Simulation summary

Task: estimate the PBEsol result for a P_{Ga} center in delafossite copper gallium oxide (14.3% P doping).
Answer: absorption edge at α = 10 μm⁻¹ 2.535 eV, reflectance R at λ = 589 nm 22.89 %, n(589 nm) 2.815, k (589 nm) 0.222, n(193 nm) 1.768 and k (193 nm) 1.020

Q: What does TASK give for Cs₃KTe₂Cl₈I₄ (space group P-4m2)?
A: The absorption edge at α = 10 μm⁻¹ is 2.713 eV, the reflectance R at λ = 589 nm is 14.95 %, the n(589 nm) is 2.260, the k (589 nm) is 0.000, the n(193 nm) is 1.789 and the k (193 nm) is 1.329.

Q: What does r2SCAN+rVV10 give for Ru₂OsP₁₂ (space group P1)?
A: The absorption edge at α = 10 μm⁻¹ is 2.038 eV, the reflectance R at λ = 589 nm is 43.30 %, the n(589 nm) is 4.778, the k (589 nm) is 0.568, the n(193 nm) is 2.179 and the k (193 nm) is 3.000.

Task: estimate the optB88-vdW result for SnSi (space group P2₁).
Answer: absorption edge at α = 10 μm⁻¹ 0.916 eV, reflectance R at λ = 589 nm 64.56 %, n(589 nm) 5.084, k (589 nm) 4.513, n(193 nm) 0.587 and k (193 nm) 2.261